First-principles data

orthorhombic La3Al4 [Immm] was studied in PBEsol, where its density of states N(E) averaged over approximately E_F ± 0.4 eV equals 1.074 states/eV per atom, its shear modulus (VRH average) equals 14.60 GPa, its E_VRH equals 39.68 GPa, its largest normal-mode wavenumber at the simulation cell's Brillouin-zone center equals 363.5 cm-1, its ν_VRH equals 0.359 and its longitudinal wave velocity of the polycrystalline aggregate equals 3.773 km/s.

A Sc-for-Sn substitution (ScSn) (10-fold site) in hexagonal Pt2Sn3 [P63/mmc] (doped with 16.7% scandium) was studied in optB86b-vdW, where its density of states N(E) averaged over approximately E_F ± 0.4 eV equals 0.313 states/eV per atom.

Ge substituting for Sn in Sc5Sn3 [P63/mcm] (8.33% Ge) was studied in r²SCAN, where its density of states N(E) averaged over approximately E_F ± 0.4 eV equals 0.660 states/eV per atom.

Within vdW-DF-cx, Heusler MnFe2Si is found to have a density of states N(E) averaged over approximately E_F ± 0.4 eV of 0.825 states/eV per atom, a spin polarization near E_F of 84.71 % and a maximum site-projected spin moment of 2.418 μB.

A neutral La-on-In antisite in LaY2InO [P4/mmm] (30-atom cell) was studied in HSE06, where its density of states N(E) averaged over approximately E_F ± 0.4 eV equals 0.562 states/eV per atom.

As substituting for Ge in YZrGe [I4/mmm] (1 in 10) was studied in PBEsol, where its density of states N(E) averaged over approximately E_F ± 0.4 eV equals 0.982 states/eV per atom.

A neutral Au vacancy in Ca3Mg2Au3 [P63/mcm] (32-atom cell) was studied in r2SCAN-L, where its density of states N(E) averaged over approximately E_F ± 0.4 eV equals 0.559 states/eV per atom.

A neutral Ar interstitial in Sr2IrCoSi2 [P-4m2] (24-atom cell) was studied in PBEsol, where its density of states N(E) averaged over approximately E_F ± 0.4 eV equals 0.521 states/eV per atom.

A Ta-for-Nb substitution (TaNb) (12-fold site) in tetragonal Nb5Se4 [I4/m] (1 out of 15) was studied in PBEsol (remark: doubtful: the average over energy may be far from the value at the Fermi level itself, and can even change the other way), where its density of states N(E) averaged over approximately E_F ± 0.4 eV equals 0.549 states/eV per atom.

Within BEEF-vdW, tetragonal TiRh2Si [I4/mmm] is found to have a density of states N(E) averaged over approximately E_F ± 0.4 eV of 0.554 states/eV per atom.

Within BEEF-vdW, orthorhombic LaCo2Zn5 [Immm] is found to have a density of states N(E) averaged over approximately E_F ± 0.4 eV of 0.652 states/eV per atom.

Within PBEsol, Al substituting for Si in Ba2Ga3Si [Fmmm] (1 in 4) is found to have a density of states N(E) averaged over approximately E_F ± 0.4 eV of 0.563 states/eV per atom.

A Pd-for-Cu substitution (PdCu) in triclinic Au5Cu2InSn8 [P-1] (1 out of 4) was studied in r²SCAN, where its density of states N(E) averaged over approximately E_F ± 0.4 eV equals 0.364 states/eV per atom.

orthorhombic RuBiPb [Fdd2] was studied in SOGGA, where its density of states N(E) averaged over approximately E_F ± 0.4 eV equals 0.706 states/eV per atom.

Within r²SCAN, a neutral Ba monovacancy (VBa) (9-fold site) in orthorhombic Ba2As [Pnma] (24-atom supercell) is found to have a density of states N(E) averaged over approximately E_F ± 0.4 eV of 0.750 states/eV per atom.

Within vdW-DF-cx, tetragonal Ca2PdIn [P4/mmm] is found to have a density of states N(E) averaged over approximately E_F ± 0.4 eV of 0.532 states/eV per atom.

A neutral Cu monovacancy (VCu) in cubic LaPtCu4 [F-43m] (24-atom supercell) was studied in HSE06, where its density of states N(E) averaged over approximately E_F ± 0.4 eV equals 0.375 states/eV per atom.

A Li-for-Ga substitution (Li_Ga) in cubic V6IrGa [Pm-3] (1 out of 4) was studied in r²SCAN, where its density of states N(E) averaged over approximately E_F ± 0.4 eV equals 0.874 states/eV per atom.

AgAl4 [C2/m] was studied in r²SCAN, where its density of states N(E) averaged over approximately E_F ± 0.4 eV equals 0.337 states/eV per atom.

Within rev-vdW-DF2, Nb6RuAu [Pm-3] is found to have a density of states N(E) averaged over approximately E_F ± 0.4 eV of 0.847 states/eV per atom.

orthorhombic Zr3CAs [Cmcm] was studied in LDA, where its density of states N(E) averaged over approximately E_F ± 0.4 eV equals 0.453 states/eV per atom.

Bi substituting for Se (site 2 of 4) in TaMo4S6Se4 [Cm] (1 in 8) was studied in HSE06+D3(BJ), where its density of states N(E) averaged over approximately E_F ± 0.4 eV equals 0.173 states/eV per atom.

hexagonal Zr5Al4 [P63/mcm] was studied in HSE06, where its density of states N(E) averaged over approximately E_F ± 0.4 eV equals 0.586 states/eV per atom.

Within LDA, Cd substituting for Pd (site 1 of 4) in CrPd9Ag2 [P4/mmm] (1 in 18) (remark: not the ground state) is found to have a density of states N(E) averaged over approximately E_F ± 0.4 eV of 1.056 states/eV per atom, a spin polarization near E_F of 20.69 % and a maximum site-projected spin moment of 2.681 μB.

A neutral Al vacancy in ScCu9Al2 [C2/m] (36-atom cell) was studied in PBEsol, where its density of states N(E) averaged over approximately E_F ± 0.4 eV equals 0.461 states/eV per atom.

trigonal Ta3TiV2C6 [P3m1] was studied in r2SCAN+rVV10, where its density of states N(E) averaged over approximately E_F ± 0.4 eV equals 0.395 states/eV per atom.

tetragonal FeCo3Ga2 [P4/mmm] was studied in PBEsol, where its density of states N(E) averaged over approximately E_F ± 0.4 eV equals 0.575 states/eV per atom, its spin polarization near E_F equals -13.04 % and its maximum site-projected spin moment equals 2.817 μB.

Within r²SCAN, a neutral Ga monovacancy (VGa) (10-fold site) in triclinic CaPdGa11 [P-1] (26-atom supercell) is found to have a density of states N(E) averaged over approximately E_F ± 0.4 eV of 0.327 states/eV per atom.

Within PBEsol, a neutral Al monovacancy (VAl) in hexagonal SrPd2Al [P63/mmc] (32-atom supercell) is found to have a density of states N(E) averaged over approximately E_F ± 0.4 eV of 0.431 states/eV per atom.

Within HSE06, tetragonal Ba15ZrCa8Au8 [I4mm] is found to have a density of states N(E) averaged over approximately E_F ± 0.4 eV of 0.832 states/eV per atom.

Within N12, tetragonal ScHfSb [P4/nmm] is found to have a density of states N(E) averaged over approximately E_F ± 0.4 eV of 0.799 states/eV per atom.

The neutral H interstitial (H_i) in tetragonal HfTiAl2 [P4/mmm] (32-atom supercell) was studied in r2SCAN+SOC, where its density of states N(E) averaged over approximately E_F ± 0.4 eV equals 0.687 states/eV per atom.